Computed values

Calculations on SrPt<sub>2</sub>GeAl (I-4m2, no. 119) with MS0 yield an average DOS within approximately ±0.2 eV of the Fermi level of 0.443 states/eV per atom.
With rSCAN, we obtain for InPd<sub>5</sub>Se (P4/mmm, no. 123) an average DOS within approximately ±0.2 eV of the Fermi level of 0.455 states/eV per atom.
Calculations on MoHfTaS<sub>6</sub> (P3m1, no. 156) with rVV10 yield an average DOS within approximately ±0.2 eV of the Fermi level of 0.382 states/eV per atom, a modulus of rigidity (Hill average) of 26.53 GPa, a Young's modulus E in the Hill approximation of 67.95 GPa, a c<sub>11</sub> of 171.1 GPa, a c<sub>12</sub> of 62.20 GPa and a c<sub>13</sub> of 11.43 GPa.
With DFT (PBEsol), we obtain for W<sub>2</sub>Pd<sub>2</sub>TiHf (Imm2, no. 44) (+0.75% uniaxial deformation along [010]) an average DOS within approximately ±0.2 eV of the Fermi level of 1.074 states/eV per atom, an elastic strain energy of 0.934 meV atom⁻¹ and an applied uniaxial stress (σ > 0 for tension) of 2.004 GPa.